DFT results

r2SCAN+rVV10 run on FrMgSbTe3 (space group P21/m), 121Sb Mössbauer spectrum finished: δ(Sb) relative to InSb = -6.81 mm/s, Sb quadrupole coupling constant = 3.17 mm/s, electric field gradient V_zz at Sb = -7.22 ×10²¹ V/m², quadrupole asymmetry parameter for antimony = 0.12
r2SCAN run on orthorhombic Y6Ni2Zn (space group Immm) finished: unscreened Drude plasma energy = 1.77 eV, minimum Drude plasma frequency over polarization directions = 1.43 eV, lowest plasmon energy = 12.61 eV, −Re(ε)/Im(ε) at a wavelength of 633 nm = 0.28, solar-weighted absorptance of an optically thick sample = 42 %, T_lum (film thickness 10 nm) = 28 %